Simulation summary

* isolated Ru adatom on Pd(111): DFT (PBEsol) adatom–Pd bond length (shortest) at the lowest-barrier diffusion transition state 2.38 Å, vertical distance above the clean surface's outermost atom at the saddle of the minimum-barrier hop 1.71 Å, Bader partial charge at the lowest-barrier hop's transition state 0.34 e, magnitude of the adatom's Hirshfeld spin moment at the transition state of the lowest-barrier hop 2.62 μ_B
* Si dangling bond (backed by two N and one O) with B in place of the Si near the interface of SiO2 on Si3N4, 0.7 Å into the amorphous Si3N4 from interface 2: HSE06 hybrid DFT (remark: one site in one model; not checked against measurements) passivation reaction energy (negative if exothermic) exchanging atoms with α-rhombohedral B and Si (Fermi level at mid-gap of amorphous Si3N4) -1.87 eV
* diamond cubic Si, pair made of F at an interstitial site and a substitutional S dopant, in its lowest form at each charge: HSE06 hybrid DFT defect level E(+1/0) − Ev, hydrostatic strain with ΔV/V₀ = -1.5% 1.072 eV, defect level E(+1/0) − Ev, hydrostatic strain with ΔV/V₀ = +1.5% 1.106 eV, Fermi level above EV at which the stable charge state changes between +1 and 0, for the lowest-energy defect orientation at -1% strain under uniaxial stress along [110] 1.006 eV
* gas-phase reaction MoCl5 + Si(OCH3)(OSiH3)3 → Mo(CH3O)Cl4 + SiCl(OSiH3)3, second reactant: a molecular model of a methoxy group; surface modeled: silica: ωB97M-V//ωB97X-D3(BJ) (remark: not checked against measurements) ΔH‡(298 K) relative to separated reactants on the doublet surface 24.0 kJ mol⁻¹